First-principles data

Compound  Space group  System  Functional  Remark  Result
amorphous In-Ga-Zn oxide (In:Ga:Zn = 2:1:2)  -  In atom (bonded to 6 O at 2.08 to 2.37 Å), defect-free, quenched sample 3  r2SCAN  such values missed their lab check, which had only other elements; a learned potential made the glass; the sign means little, as η is near 1  nuclear quadrupole interaction constant C_Q(¹¹⁵In) 288 MHz; η (EFG) 0.90
a-In-Ga-Zn-O (In:Ga:Zn = 3:1:2) containing an H_i defect  -  mean over sites  HSE06 (relaxed in HSE06)  a learned potential made the glass; not checked against measurements; in r2SCAN it would probably ionise first at some sites  minimum single-hop migration barrier of H among metal sites, q = -1 0.83 eV
reaction TaF3Cl(g) + e⁻ → TaF3⁻(g) + Cl(g)  -  -  r2SCAN-D4//ωB97X-D3(BJ)  not checked against measurements  thermochemical onset at 0 K 3.67 eV
ferroelectric lithium niobate  R3c  Al dopant on a Li site  DD-RSH-CAM  a further charge may be stable  upper limit of the stable charge-state range 2 e; lowest thermodynamically stable charge state 0.00 e
the aqueous cleavage of the Si-O bond of Si(CH3)2(OH)-OSiH3 (a cluster model of a low-k organosilicate) by water  -  3 further explicit waters, in pure water, associative path  r2SCAN-D4/SMD//B3LYP-D4  this method missed its lab check; the change with temperature is unreliable  log10 of the Eyring rate constant per bond (s⁻¹) in pure water at 80 °C -5.6; log10 of the Eyring rate constant per bond (s⁻¹) in pure water at 160 °C -4.0
Br atom transfer from adsorbed Al(C2H5)2Br to the Al-terminated Al3Ta(110) surface, leaving Al(C2H5)2*  -  -  harmonic transition-state theory on optB88-vdW//rev-vdW-DF2  the same calculation in rev-vdW-DF2 missed its lab check on barriers  log10 of the rate constant of the forward reaction in s⁻¹ at 200 °C 8.4; log10 of the rate constant of the forward reaction in s⁻¹ at 300 °C 9.1; log10 of the rate constant of the forward reaction in s⁻¹ at 400 °C 9.6; log10 of the reverse rate coefficient in s⁻¹ per surface site at 300 °C, for unit coverages of the reacting species 11.2; base-10 logarithm of the reactive sticking coefficient at 300 °C 0.0
wurtzite Zn0.67Mg0.33O with Sc on 4.17% of the cation sites and compensating vacancies on 2.08% of the cation sites  -  stress-free, one quasi-random Zn29Mg16Sc2O48 cell  r2SCAN  the same calculation in r2SCAN+rVV10 missed its lab check  ε∞ (E ⊥ c) 3.58; ε∞,∥ 3.65
TiO2 in the rutile structure  -  (110) film strained 50% of the way to the lattice of MoO2, space group Imma  PBEsol  not checked against measurements  lowest non-acoustic phonon frequency at the gamma point (24-atom cell, LO-TO splitting omitted) 53 cm^-1; max. optical phonon freq. at Γ (24-atom cell, no NAC) 795 cm^-1